Computed values

LaAg4Au (F-43m) by r²SCAN -> plasma frequency 2.90 eV, Fermi velocity vF (rms) 4.34 ×10⁵ m/s, product of electrical resistivity ρ and carrier mean free path λ 29.1 ×10⁻¹⁶ Ω m²
Sc3AsTe (P21/m) by r²SCAN -> plasma frequency 1.85 eV, Fermi velocity vF (rms) 2.36 ×10⁵ m/s, product of electrical resistivity ρ and carrier mean free path λ 35.4 ×10⁻¹⁶ Ω m², lowest plasma frequency ωp 1.57 eV, largest principal plasma frequency 2.18 eV, product of bulk resistivity and mean free path (ρ0λ) along the optimal axis 24.8 ×10⁻¹⁶ Ω m²
Ti2Ni-type Hf₂Co by r²SCAN -> plasma frequency 1.95 eV, Fermi velocity vF (rms) 1.87 ×10⁵ m/s, product of electrical resistivity ρ and carrier mean free path λ 25.7 ×10⁻¹⁶ Ω m²
Ca2YS3 (Immm) by r²SCAN -> plasma frequency 3.90 eV, Fermi velocity vF (rms) 6.78 ×10⁵ m/s, product of electrical resistivity ρ and carrier mean free path λ 22.8 ×10⁻¹⁶ Ω m², lowest plasma frequency ωp 3.66 eV, largest principal plasma frequency 4.09 eV, product of bulk resistivity and mean free path (ρ0λ) along the optimal axis 21.8 ×10⁻¹⁶ Ω m²
monoclinic La₄Cu₂Ag₅ (P2/m, no. 10) by r²SCAN -> plasma frequency 3.36 eV, Fermi velocity vF (rms) 3.84 ×10⁵ m/s, product of electrical resistivity ρ and carrier mean free path λ 17.6 ×10⁻¹⁶ Ω m², lowest plasma frequency ωp 3.08 eV, largest principal plasma frequency 3.70 eV, product of bulk resistivity and mean free path (ρ0λ) along the optimal axis 15.5 ×10⁻¹⁶ Ω m²
CaCu2Sn2 (C2/m) by r²SCAN -> plasma frequency 5.20 eV, Fermi velocity vF (rms) 8.02 ×10⁵ m/s, product of electrical resistivity ρ and carrier mean free path λ 15.1 ×10⁻¹⁶ Ω m², lowest plasma frequency ωp 4.17 eV, largest principal plasma frequency 5.85 eV, product of bulk resistivity and mean free path (ρ0λ) along the optimal axis 12.7 ×10⁻¹⁶ Ω m²
orthorhombic Y₂NiRhAl (Imm2, no. 44) by r²SCAN -> plasma frequency 4.11 eV, Fermi velocity vF (rms) 4.02 ×10⁵ m/s, product of electrical resistivity ρ and carrier mean free path λ 12.8 ×10⁻¹⁶ Ω m², lowest plasma frequency ωp 2.75 eV, largest principal plasma frequency 5.36 eV, product of bulk resistivity and mean free path (ρ0λ) along the optimal axis 9.17 ×10⁻¹⁶ Ω m²
orthorhombic Y₆MgIn₅ (Cmmm, no. 65) by r²SCAN -> plasma frequency 2.80 eV, Fermi velocity vF (rms) 4.03 ×10⁵ m/s, product of electrical resistivity ρ and carrier mean free path λ 28.0 ×10⁻¹⁶ Ω m², lowest plasma frequency ωp 2.39 eV, largest principal plasma frequency 3.00 eV, product of bulk resistivity and mean free path (ρ0λ) along the optimal axis 23.7 ×10⁻¹⁶ Ω m²